Mg2Cd4S3Se3 (P3m1), at 6 GPa
functional: HSE06@PBE
calculated smallest valence-to-conduction band gap at the same k-point: 2.066 eV

ordered W0.25Mo0.75S2 (P-6m2)
functional: PBE+D3(BJ)
elastic constant C13: 10.85 GPa
elastic constant C33: 65.60 GPa
elastic constant C44: 21.24 GPa
ν_VRH: 0.205

SbFeO3 (R3m), -1.5% uniaxial strain along [0001]
functional: DFT (PBE)
direction-averaged hole mass m_h (harmonic mean): 1.693 m_0
maximum local spin moment: 3.726 μB
E_strained − E_unstrained: 1.083 meV per atom
longitudinal stress in uniaxial tension (+) or compression (−): -1.528 GPa

BaHfZn2 (P4/mmm), -1% uniaxial strain along [110]
functional: DFT (PBEsol)
remark: without LO-TO splitting
maximum zone-center phonon frequency (no LO-TO splitting): 151 1/cm

rock salt SnTe, -3% biaxial strain in the (001) plane
functional: SevenNet-0 (machine-learned potential)
remark: without LO-TO splitting
maximum zone-center phonon frequency (no LO-TO splitting): 58 1/cm
observed: unstrained SnTe (rock salt, Fm-3m): zone-centre TO phonon = 3.2 meV (4 K)

NiCu (Pmmn), +1.5% biaxial strain in the (001) plane
functional: MACE-MPA-0 (machine-learned potential)
E_strained − E_unstrained: 4.106 meV per atom
average in-plane normal stress (+ tensile, − compressive): 3.771 GPa

ordered Si0.5Ge0.5 (P-3m1), +1.6% biaxial strain in the (11-20) plane
functional: DFT (PBE)
E_strained − E_unstrained: 5.856 meV per atom
average in-plane normal stress (+ tensile, − compressive): 2.642 GPa

AlB2N2P (P3m1)
functional: DFT (PBEsol)
formation energy from the elements: -0.72 eV/atom

FeCoSn2 (P6/mmm), +3.6% biaxial strain in the (0001) plane
functional: DFT (PBE)
magnetization M: 0.48 μB per atom

LuScTa2O8 (Cm)
functional: DFT (PBEsol)
average of the 7 shortest interatomic distances from the Lu site: 2.315 Å

Ga4N3Cl3, two-dimensional crystal
functional: DFT-LDA
CBM effective mass: 0.37 m_0

In4Ga3AlN8 (Pm), +2% biaxial strain in the (001) plane, other dimensions held
functional: GFN1-xTB (tight binding)
E_strained − E_unstrained: 6.858 meV per atom
average in-plane normal stress (+ tensile, − compressive): 3.522 GPa

ScInO3 (R32), R32 order with 88% unlike pairs
functional: MACE-MPA-0 (machine-learned potential)
atomic volume: 12.7 Å³ per atom

HfSn3S3Se5 (Pm)
functional: PBE+D3(BJ)
shortest Se nearest-neighbour distance: 2.676 Å
longest center-to-vertex distance in the Se coordination polyhedron: 2.756 Å

ordered Ga0.5Al0.5P0.5Sb0.5 (Pmm2)
functional: PET-OMat-S (machine-learned potential)
bulk modulus B: 59 GPa

TaWMo2Se8 (P-6m2), -1.6% biaxial strain in the (0001) plane
functional: PBE+D3(BJ)
unit-cell parameter a: 3.264 Å
c-axis length: 25.54 Å
density: 8.374 g/cm³
average nearest-neighbor distance: 2.537 Å
shortest Mo nearest-neighbour distance: 2.524 Å
longest center-to-vertex distance in the Mo coordination polyhedron: 2.525 Å

Ga2PSb (R3m)
functional: DFT (PBEsol)
atomic volume: 24.2 Å³ per atom

ordered Cd0.4Hg0.4Zn0.2Te (R3m), -0.75% biaxial strain in the (0001) plane
functional: Stillinger-Weber (force field)
E_strained − E_unstrained: 0.927 meV per atom
average in-plane normal stress (+ tensile, − compressive): -0.617 GPa

MoPd2NiGe2 (P-4m2), -1.6% biaxial strain in the (100) plane
functional: DFT (PBEsol)
average in-plane normal stress (+ tensile, − compressive): -1.767 GPa

ordered In0.5Ga0.5Te (P-6m2)
functional: PET-OMAD-S+D3(BJ) (machine-learned potential)
formation energy from the elements: -0.22 eV/atom

I (Fmmm)
functional: DFT-LDA
DOS near E_F (about ±0.4 eV): 0.541 states/eV per atom

TaMo2N3 (P-6m2), -2% uniaxial strain along [0001]
functional: PET-OMat-S (machine-learned potential)
atomic volume: 10.3 Å³ per atom

W2MoReSeS7, sheet
functional: DFT (PBE)
remark: doubtful
work function Φ: 3.86 eV

ordered SiAs0.5P0.5, two-dimensional crystal, -2% biaxial strain in its plane
functional: DFT (PBE)
E_strained − E_unstrained: 8.246 meV per atom
average in-plane stress σ_2D (+ tensile, − compressive): -2.125 N/m